tetragonal Pb₂FeNbO₆ [No. 123], +0.5% equibiaxial strain in (100) by SevenNet-0 (machine-learned potential) -> elastic strain energy 0.549 meV/atom, avg. in-plane stress (+ = tension) 1.315 GPa
orthorhombic Mo₂Re [No. 69], +2% equibiaxial strain in (001) by PET-OMat-S (machine-learned potential) -> elastic strain energy 15.28 meV/atom, avg. in-plane stress (+ = tension) 7.593 GPa
hexagonal Cu₆GaBi [No. 187], -1% equibiaxial strain in (0001) by PET-OMat-S (machine-learned potential) -> elastic strain energy 0.895 meV/atom, avg. in-plane stress (+ = tension) -1.000 GPa
PbGe5 [C2/m], -1.5% uniaxial strain along [100] by WC (remark: doubtful) -> elastic strain energy 1.493 meV/atom
trigonal Zn₂PCl [No. 156], +1.5% equibiaxial strain in (0001), other strain components zero by PBE+D3(BJ) -> elastic strain energy 3.274 meV/atom, avg. in-plane stress (+ = tension) 2.050 GPa
BaSrTi2O6 [Amm2], -3% uniaxial strain along [001] by rigid-ion Morse (force field) (remark: doubtful) -> elastic strain energy 9.291 meV/atom, longitudinal stress in uniaxial tension (+) or compression (−) -8.097 GPa
ZnIn₂S₄ (zinc indium sulfide), nanosheet, under an in-plane biaxial strain of +1.2% by PET-MAD-S 1.6 (machine-learned potential) -> elastic strain energy 3.184 meV/atom, avg. in-plane σ2D (tension > 0) 2.220 N/m
trigonal ordered GaTe₀.₂₅Se₀.₅S₀.₂₅ [No. 156], -3.6% equibiaxial strain in (0001) by LDA -> elastic strain energy 24.32 meV/atom, avg. in-plane stress (+ = tension) -4.805 GPa
Au4InBi [R3], +3% uniaxial strain along [0001] by GGA-PBEsol (remark: doubtful) -> elastic strain energy 2.126 meV/atom
orthorhombic Cd₅Hg₂SeTe₆ [No. 44], +1% equibiaxial strain in (001) by GGA-PBE -> elastic strain energy 0.740 meV/atom, avg. in-plane stress (+ = tension) 0.348 GPa
CuPt-ordered Ga₀.₅Al₀.₅As, +1.5% [1-100] uniaxial strain by PBE+D3(BJ) -> elastic strain energy 1.724 meV/atom, longitudinal stress in uniaxial tension (+) or compression (−) 1.628 GPa
orthorhombic Ti₂ZrNbGe₂Si₆ [No. 21], -1.6% equibiaxial strain in (010) by PW91 (remark: doubtful: it includes the strain energy of another functional's geometry) -> elastic strain energy 20.22 meV/atom